Calculated properties

Q: What does DFT (r2SCAN) give for Y2RuPd (Fm-3m)?
A: The 450 nm reflectance is 40 %, the 550 nm reflectance is 50 %, the 633 nm reflectance is 58 % and the 650 nm reflectance is 60 %.

Task: estimate the DFT (r2SCAN) result for Pt$_3$RhTi$_4$ (Pm, No. 6).
Answer: 450 nm reflectance 54 %, 550 nm reflectance 51 %, 633 nm reflectance 52 % and 650 nm reflectance 52 %

Q: What does DFT (r2SCAN) give for Ca$_2$MgNi$_2$ (Immm, No. 71)?
A: The 450 nm reflectance is 57 %, the 550 nm reflectance is 58 %, the 633 nm reflectance is 57 % and the 650 nm reflectance is 56 %.

Q: What does r²SCAN+rVV10 give for Ba$_2$La$_2$OSb$_2$ (I4/mmm, No. 139)?
A: The 450 nm reflectance is 34 %, the 550 nm reflectance is 35 %, the 633 nm reflectance is 27 % and the 650 nm reflectance is 26 %.

Q: What does DFT (r2SCAN) give for Mg2ZrSn (P4/mmm)?
A: The 450 nm reflectance is 46 %, the 550 nm reflectance is 48 %, the 633 nm reflectance is 51 % and the 650 nm reflectance is 51 %.

Q: What does DFT (r2SCAN) give for Ga$_2$Ni$_3$S$_2$ (R-3m, No. 166)?
A: The 450 nm reflectance is 41 %, the 550 nm reflectance is 43 %, the 633 nm reflectance is 45 % and the 650 nm reflectance is 45 %.

Task: estimate the DFT (r2SCAN) result for Ga$_5$Mg$_5$Pt$_2$ (C2/m, No. 12).
Answer: 450 nm reflectance 65 %, 550 nm reflectance 67 %, 633 nm reflectance 69 % and 650 nm reflectance 69 %

Q: What does DFT (r2SCAN) give for FePd$_2$ (Immm, No. 71)?
A: The 450 nm reflectance is 64 %, the 550 nm reflectance is 66 %, the 633 nm reflectance is 64 % and the 650 nm reflectance is 64 %.